When the (001) surface plane of Ti$_{2}$Fe$_{3}$Pt$_{4}$ [C2/m, No. 12] (thickness t = 7.7 Å) is calculated with PBEsol+SOC, the E$_{surf}$ is 2.59 J/m².
We ran PBEsol+DMFT on the neutral point defect V$_{\mathrm{K}}$ in K$_{2}$TiRuO$_{6}$ [Fm-3m, No. 225] (40-atom supercell) and found that its maximum PM-phase persistent d-shell moment is 0.460 Bohr magnetons and its max. instantaneous d moment is 1.769 Bohr magnetons.
We ran PET-OMAD-S (machine-learned potential) on PtAu2Zn [P4mm] and found that its compression modulus is 169 GPa.
When the point defect Ge$_{\mathrm{V}}$ in wakefieldite (YVO$_{4}$) (1 out of 6) is calculated with r2SCAN, the net magnetic moment of the simulation cell (spin only) is 1.001 Bohr magnetons and the maximum spin magnetic moment on a single atom is 0.170 Bohr magnetons.